Simulation summary

an O vacancy holding one H in amorphous In-W oxide (In:W = 5:1) (charge -1, with H bonded to In at 1.93 Å, In at 2.02 Å, and 2.53 Å from the nearest O) was studied in r2SCAN (remark: a learned potential made the glass; this method's wavenumbers just missed their lab check), where its highest harmonic wavenumber of H equals 1152 1/cm and its Bader charge on H equals -0.46 e.
interstitial hydrogen in amorphous indium magnesium oxide (In:Mg = 5:1) (q = -1, μ₃-H with r(In–H) = 2.07, 2.10, 2.42 Å and shortest r(O···H) = 2.56 Å) was studied in r2SCAN (remark: a learned potential made the glass; this method's wavenumbers just missed their lab check), where its highest harmonic wavenumber of H equals 987 1/cm and its Bader charge on H equals -0.51 e.
Within r2SCAN, H_O (one H on an O site) in amorphous Al-Sn-Zn oxide with Al:Sn:Zn = 1:2:4 (q = -1, H–Zn = 1.77 Å, H–Sn = 1.93 Å, nearest O at 2.58 Å from H) (remark: a learned potential made the glass; this method's wavenumbers just missed their lab check) is found to have a highest harmonic wavenumber of H of 1284 1/cm and a Bader charge on H of -0.48 e.
Within r2SCAN, interstitial H in amorphous In-Ti oxide (In:Ti = 5:1) (charge -1, with H bonded to In at 1.86 Å, In at 2.08 Å, and 2.44 Å from the nearest O) (remark: a learned potential made the glass; this method's wavenumbers just missed their lab check) is found to have a highest harmonic wavenumber of H of 1478 1/cm and a Bader charge on H of -0.48 e.
an H-occupied O vacancy in amorphous Sn-Zn oxide with Sn:Zn = 2:1 (q = -1, H–Sn = 1.81 Å, H–Zn = 1.92 Å, nearest O at 2.56 Å from H) was studied in r2SCAN (remark: a learned potential made the glass; this method's wavenumbers just missed their lab check), where its highest harmonic wavenumber of H equals 1500 1/cm and its Bader charge on H equals -0.42 e.
an H-occupied O vacancy in amorphous In-Ge oxide with In:Ge = 5:1 (H attached to In (1.88 Å) and a second In (1.99 Å), 2.68 Å from the closest O, charge state q = +1) was studied in r2SCAN (remark: a learned potential made the glass; this method's wavenumbers just missed their lab check), where its highest harmonic wavenumber of H equals 1372 1/cm and its Bader charge on H equals -0.45 e.
Within r2SCAN, interstitial hydrogen in amorphous indium tantalum oxide (In:Ta = 5:1) (q = -1, μ₃-H with r(In–H) = 1.72, 2.07, 2.42 Å and shortest r(O···H) = 2.20 Å) (remark: a learned potential made the glass; this method's wavenumbers just missed their lab check) is found to have a highest harmonic wavenumber of H of 1759 1/cm and a Bader charge on H of -0.38 e.
Within r2SCAN, interstitial H in amorphous Ga-Sn-Zn oxide (Ga:Sn:Zn = 1:2:4) (charge -1, with H bonded to Sn at 1.73 Å, and 2.38 Å from the nearest O) (remark: a learned potential made the glass; this method's wavenumbers just missed their lab check) is found to have a highest harmonic wavenumber of H of 1810 1/cm and a Bader charge on H of -0.36 e.
Within r2SCAN, interstitial H in amorphous In2O3 (in cells of 150 atoms) (H attached to In (2.00 Å) and a second In (2.09 Å), 2.36 Å from the closest O, charge state q = -1) (remark: a learned potential made the glass; this method's wavenumbers just missed their lab check) is found to have a highest harmonic wavenumber of H of 1079 1/cm and a Bader charge on H of -0.47 e.